{"compound": "Ba3Si2As4", "space_group": "No. 15", "system": "(001) surface, 6.5 Å thick layer", "method": "DFT-PBEsol", "remark": "doubtful: this method may have relaxed the cell to another structure than the given one", "electron affinity [eV]": 3.16}
{"compound": "Rh2NiAl4", "space_group": "R-3m", "system": "(11-20) surface, 10.3 Å film", "method": "r2SCAN+rVV10", "vacuum work function [eV]": 4.85}
{"compound": "Zr2CuSi4", "space_group": "No. 63", "system": "(001) surface, 5.5 Å thick layer", "method": "DFT-HSE06", "DOS within ~0.2 eV of EF [states/eV per atom]": 0.428}
{"compound": "RuCo2Ni3Al6", "space_group": "P2/m", "system": "(100) surface, 18.1 Å film", "method": "DFT-HSE06", "remark": "doubtful", "vacuum work function [eV]": 4.50}
{"compound": "2H delafossite CuAlO2", "system": "point defect Tl_Al, 1-in-18 replacement", "method": "DFT-r2SCAN", "substitution energy E_sub [eV]": 8.54}
{"compound": "Y3NiGa3Sn2", "space_group": "No. 189", "system": "(10-10) surface, 6.2 Å thick layer", "method": "DFT-r2SCAN", "E_surf [J/m2]": 0.88}
{"compound": "Ga2TeS", "system": "point defect v_Ga⁰ (next to 1 Ga and 3 S) in a sheet, 48-atom simulation cell", "method": "TM", "remark": "doubtful", "vacuum work function [eV]": 5.06}
{"compound": "Y2Sc2In3N7", "space_group": "C2/m", "method": "DFT-HSE06", "theoretical widest band gap in the vicinity of the Fermi level [eV]": 1.546, "theoretical ε(lowest unoccupied) − ε(highest occupied) [eV]": 1.546}
{"compound": "Hf3Fe2In", "space_group": "No. 123", "method": "DFT-PBEsol", "DOS within ~0.2 eV of EF [states/eV per atom]": 0.703, "polycrystalline shear modulus in the Voigt-Reuss-Hill approximation [GPa]": 67.42, "VRH Young's modulus [GPa]": 173.9, "elastic modulus C11 [GPa]": 286.2, "elastic modulus C12 [GPa]": 71.69, "elastic modulus C13 [GPa]": 81.17}
{"compound": "Pd3V2S8", "system": "P substituting for S (3-fold site) in a sheet, 3.12% P", "method": "DFT-HSE06", "remark": "doubtful", "IP [eV]": 6.44}
{"compound": "Rh5Ge3", "space_group": "No. 55", "method": "MACE-MPA-0 (machine-learned potential)", "E_f [eV per atom]": -0.49}
{"compound": "Hf6Fe5Co", "space_group": "No. 71", "method": "WC", "magnetization M [μB/atom]": 0.11}
{"compound": "Cs2AgCl", "space_group": "No. 63", "system": "(001) surface, 4.9 Å thick layer", "method": "DFT-r2SCAN", "E_surf [J/m2]": 0.18}
{"compound": "keatite (SiO2)", "space_group": "No. 96", "system": "point defect As_Si (site 1 of 2), 1-in-12 replacement", "method": "DFT-HSE06", "length of lattice vector a [Å]": 7.398, "c lattice constant [Å]": 9.181, "mean dopant–neighbour distance over the 4 closest atoms [Å]": 1.790, "change in cell volume per atom [%]": -1.781}
{"compound": "Ca2Rh4Sn3Sb", "space_group": "No. 115", "method": "rSCAN", "DOS within ~0.4 eV of EF [states/eV per atom]": 0.480}
{"compound": "Ir6CoGa5", "space_group": "No. 71", "system": "(001) surface, 12.7 Å thick layer", "method": "DFT-PBEsol", "E_surf [J/m2]": 1.52}